{"compound": "underdense amorphous InGaZnO4 of density 5.24 g/cm³", "system": "Ga atom (bonded to 5 O; 3.65 Å from the defect) at an O vacancy holding one H (charge -1; as H on metal; the missing O was bonded to 2 In and 2 Zn; nearest metals In at 1.7 Å, Zn at 1.8 Å, In at 2.1 Å, Zn at 2.3 Å and Ga at 3.4 Å)", "method": "r²SCAN", "remark": "not checked against measurements; a learned potential made the glass; it may ionize in a larger cell; metals trap two of the electrons, and in HSE06 such forms are almost never as stable as charge +1; without the cell's charged background, about 0.2 eV higher per unit of positive charge; with the core hole its sign may differ", "initial-state chemical shift of the Ga 1s binding energy from its mean in the defect-free film [eV]": -0.58, "initial-state Ga 1s core-level shift (CLS) from the same atom's binding energy in the pristine structure [eV]": -0.02}